Calculations on the (101) surface plane of Mn₃B₂ (P4/mbm) (5.1 Å thick film) with DFT-r2SCAN yield a DOS within ~0.2 eV of E_F of 0.608 states/eV per atom, a spin polarisation near the Fermi level of 0.09 % and a maximum atom-resolved spin moment of 3.424 μB.
Calculations on the (311) surface plane of Cu3Au-type NbIr₃ (7.0 Å thick film) with DFT-r2SCAN yield a DOS within ~0.2 eV of E_F of 0.916 states/eV per atom.
With DFT-HSE06, we obtain for the (110) surface plane of PdAgZn₂ (Fm3̄m) (8.7 Å thick film) (remark: doubtful) a DOS within ~0.2 eV of E_F of 0.290 states/eV per atom.
Calculations on the (001) surface plane of TaNbC₂ (I4₁/amd) (11.1 Å thick film) with vdW-DF yield a DOS within ~0.2 eV of E_F of 0.360 states/eV per atom.
Calculations on the (112̄0) surface plane of Co₃PtCu₃ (R3m) (6.4 Å thick film) with DFT-r2SCAN yield a DOS within ~0.2 eV of E_F of 0.603 states/eV per atom, a spin polarisation near the Fermi level of -42.12 % and a maximum atom-resolved spin moment of 2.132 μB.
Calculations on a (001) film of Mn₄Al₃ (roughly 10 Å in thickness, corresponding to a {100} face of the cubic parent) with mBEEF yield a DOS within ~0.2 eV of E_F of 0.968 states/eV per atom.
Calculations on a (100) film of Sr₂Ni₃ (approximately 8 Å thick) with HISS (remark: doubtful: the cells may be in different spin or electronic states, so their differences needn't come from the stated change) yield a DOS within ~0.2 eV of E_F of 0.616 states/eV per atom.
Calculations on a (110) film of MgAuSb (around 11 Å in thickness, indices relative to the ordered structure's axes, outermost Mg exchanged for Sn) with vdW-DF2 (remark: doubtful) yield a DOS within ~0.2 eV of E_F of 0.289 states/eV per atom.
Calculations on the (101̄0) surface plane of Mg₃VRh₄ (R3̄m) (6.2 Å thick film) with DFT-r2SCAN yield a DOS within ~0.2 eV of E_F of 0.581 states/eV per atom.
Calculations on the (101̄0) surface plane of HfNiAuAl (P3̄m1) (7.3 Å thick film) with WC yield a DOS within ~0.2 eV of E_F of 0.663 states/eV per atom.
Calculations on the (101̄0) surface plane of Ti₂CSb (P6₃/mmc) (11.1 Å thick film) with DFT-PBEsol (remark: doubtful: the cell isn't fully relaxed) yield a DOS within ~0.2 eV of E_F of 0.831 states/eV per atom.
Calculations on a (10-10) film of Ta₂W₉Mo (~8 Å thick ({211} of the parent cubic lattice), outermost W replaced by Co) with DFT-HSE06 yield a DOS within ~0.2 eV of E_F of 0.411 states/eV per atom, a spin polarisation near the Fermi level of -0.67 % and a maximum atom-resolved spin moment of 2.083 μB.
Calculations on MnAu₂Ag (I4̄m2) with DFT-PBEsol yield a DOS within ~0.2 eV of E_F of 0.383 states/eV per atom, an average Fermi velocity of 6.977 10⁵ m/s, a spin polarisation near the Fermi level of -25.03 %, a G_H of 39.38 GPa, a polycrystalline Young's modulus (Hill) of 108.4 GPa and an elastic stiffness c11 of 173.5 GPa.
With DFT-PBEsol, we obtain for the (010) surface of Ti3MoC4 (C2/m) (7.6 Å film) a DOS within ~0.2 eV of E_F of 0.367 states/eV per atom.
Calculations on the (010) surface of Nb3As2P (Imm2) (5.1 Å film) with GAM yield a DOS within ~0.2 eV of E_F of 0.915 states/eV per atom.
With DFT-r2SCAN, we obtain for the (100) surface plane of Hf₅TiN₅ (C2/m) (4.7 Å thick film) a DOS within ~0.2 eV of E_F of 0.576 states/eV per atom.
With DFT (LDA), we obtain for the (110) surface plane of Co₂AlSi (P4/mmm) (11.4 Å thick film) a DOS within ~0.2 eV of E_F of 0.595 states/eV per atom.
With TM, we obtain for the (010) surface of CrIrNi (P21/m) (10.4 Å film) a DOS within ~0.2 eV of E_F of 0.976 states/eV per atom.
Calculations on a (11-20) film of Pt₂Al₃ (about 8 Å thick, with gallium in place of the outermost aluminum) with DFT-r2SCAN yield a DOS within ~0.2 eV of E_F of 0.265 states/eV per atom.
Calculations on Zr8Au (I4/mmm) with DFT-HSE06 yield a DOS within ~0.2 eV of E_F of 0.979 states/eV per atom.
Calculations on the (010) surface plane of Pd₆Cu₅Ge (Cmmm) (18.9 Å thick film) with DFT-r2SCAN (remark: doubtful) yield a DOS within ~0.2 eV of E_F of 0.319 states/eV per atom.
Calculations on the (100) surface plane of BaRuRhP₂ (I4̄m2) (5.9 Å thick film) with DFT-HSE06 yield a DOS within ~0.2 eV of E_F of 0.454 states/eV per atom.
Calculations on the (111) surface plane of MgGa₃ (Pm3̄m) (7.2 Å thick film) with DFT-HSE06 (remark: doubtful: the k-mesh, or the interpolation on it, may be too coarse) yield a DOS within ~0.2 eV of E_F of 0.429 states/eV per atom.
Calculations on a (111) film of Cr2Pt6B (about 14 Å thick (on the ordered crystal's own axes), with W for the outermost Cr) with DFT-r2SCAN yield a DOS within ~0.2 eV of E_F of 0.617 states/eV per atom, a spin polarisation near the Fermi level of 54.19 % and a maximum atom-resolved spin moment of 3.759 μB.
Calculations on the (010) surface plane of Au₄ZnGe (Fddd) (8.9 Å thick film) with vdW-DF2 yield a DOS within ~0.2 eV of E_F of 0.383 states/eV per atom.
With DFT-r2SCAN, we obtain for the (001) surface plane of Au₃Sn₂Ge₂ (C2/m) (6.2 Å thick film) a DOS within ~0.2 eV of E_F of 0.481 states/eV per atom.
With optPBE-vdW, we obtain for PtNi₅ (P4/mmm) a DOS within ~0.2 eV of E_F of 1.662 states/eV per atom, a spin polarisation near the Fermi level of -73.41 % and a maximum atom-resolved spin moment of 0.656 μB.
With DFT-PBEsol, we obtain for the (110) surface plane of Hf₂ZrNi (P4/mmm) (6.7 Å thick film) a DOS within ~0.2 eV of E_F of 1.269 states/eV per atom.
Calculations on the (100) surface plane of SrPt₂ZnGe (I4̄m2) (6.5 Å thick film) with DFT-HSE06 (remark: doubtful) yield a DOS within ~0.2 eV of E_F of 0.356 states/eV per atom.
With vdW-DF3-opt2, we obtain for BaRuP (P4/nmm) a DOS within ~0.2 eV of E_F of 0.622 states/eV per atom.
With DFT-PBEsol, we obtain for the (110) surface plane of Sc₃RuPt₂ (P4/mmm) (9.3 Å thick film) (remark: doubtful) a DOS within ~0.2 eV of E_F of 0.492 states/eV per atom.
With DFT-r2SCAN, we obtain for the (101̄0) surface plane of Hf₃PdNi₂Al₃ (P6̄2m) (6.0 Å thick film) a DOS within ~0.2 eV of E_F of 0.904 states/eV per atom.